Zr2ZnN (11-20) [R-3m, no. 166], d_slab = 8.1 Å by PET-OMat-S (machine-learned potential) -> surface energy 1.75 J/m²
Pd2AsSe (0 0 1) [P21/c, no. 14], d_slab = 8.5 Å by TM (remark: doubtful: it includes the strain energy of another functional's geometry) -> surface energy 1.04 J/m²
AuAl [Pnma], (010) surface, 5.3 Å film by DFT-HSE06 (remark: doubtful: it includes the strain energy of another functional's geometry) -> surface energy 1.11 J/m²
Fe2Al (1 1 0) [I4/mmm, no. 139], d_slab = 10.1 Å by DFT-PBEsol -> surface energy 2.21 J/m²
Sc2InAl2N5 (0 1 0) [Imm2, no. 44], d_slab = 4.4 Å by DFT-HSE06 -> surface energy 1.01 J/m²
TiPdNiAu [I-4m2], (100) surface, 7.7 Å film by DFT-HSE06 (remark: doubtful: it includes the strain energy of another functional's geometry) -> surface energy 2.01 J/m²
NiCu4Al5 (1 1 0) [P4/mmm, no. 123], d_slab = 8.3 Å by r²SCAN+rVV10 -> surface energy 1.31 J/m²
Sc3PtZn3Si2 (10-10) [P-62m, no. 189], d_slab = 5.6 Å by HSE12s (remark: doubtful: it includes the strain energy of another functional's geometry) -> surface energy 1.67 J/m²
La5GaSe4 (1 0 0) [I4/m, no. 87], d_slab = 14.4 Å by DFT-PBEsol -> surface energy 0.90 J/m²
Rh4NiIn5 (1 0 1) [P4/mmm, no. 123], d_slab = 9.2 Å by DFT-PBEsol -> surface energy 1.93 J/m²
Hf6NiSe2 (10-10) [P-62m, no. 189], d_slab = 12.7 Å by DFT-HSE06 (remark: doubtful: it includes the strain energy of another functional's geometry) -> surface energy 1.31 J/m²
MnPdS2 (11-20) [R-3m, no. 166], d_slab = 7.8 Å by DFT-HSE06 (remark: doubtful: it includes the strain energy of another functional's geometry) -> surface energy 0.31 J/m²
Cs4PtO4 (0 1 0) [C2/m, no. 12], d_slab = 9.9 Å by MACE-MPA-0 (machine-learned potential) -> surface energy 0.41 J/m²
Mn3Fe5 (11-20) [R-3m, no. 166], d_slab = 4.8 Å by PET-OMat-S (machine-learned potential) -> surface energy 2.68 J/m²
HgGa2Se2 [C2/m], (010) surface, 3.7 Å film by TM (remark: doubtful: it includes the strain energy of another functional's geometry) -> surface energy 0.46 J/m²
Cr2Rh3Zn (1 0 1) [P4/mmm, no. 123], d_slab = 11.3 Å by DFT-PBEsol (remark: doubtful) -> surface energy 2.23 J/m²
Ca2CrNbO6 [P21/c], (010) surface, 5.5 Å film by DFT-HSE06 (remark: not the ground state) -> surface energy 1.25 J/m²
Sr3InAlSi2 (0 1 0) [Imm2, no. 44], d_slab = 7.2 Å by DFT-HSE06 (remark: doubtful: it includes the strain energy of another functional's geometry) -> surface energy 0.84 J/m²
ZrNiSi2 (0 0 1) [Cmcm, no. 63], d_slab = 5.7 Å by DFT-r2SCAN -> surface energy 1.67 J/m²
Hf4TiC2N3 (0 1 0) [Immm, no. 71], d_slab = 9.0 Å by DFT-PBEsol -> surface energy 1.64 J/m²
Ta4In (0 0 1) [I4/m, no. 87], d_slab = 6.9 Å by r²SCAN-L (remark: doubtful: it includes the strain energy of another functional's geometry) -> surface energy 2.34 J/m²
Au4Ag3Sn2 (1 0 0) [C2/m, no. 12], d_slab = 13.1 Å by DFT-PBEsol -> surface energy 0.83 J/m²
Pb3CdS2Se2 (11-20) [R-3m, no. 166], d_slab = 4.2 Å by DFT-PBEsol -> surface energy 0.24 J/m²
Ir3Si (1 0 1) [I4/mcm, no. 140], d_slab = 10.9 Å by DFT-HSE06 (remark: doubtful: it includes the strain energy of another functional's geometry) -> surface energy 2.64 J/m²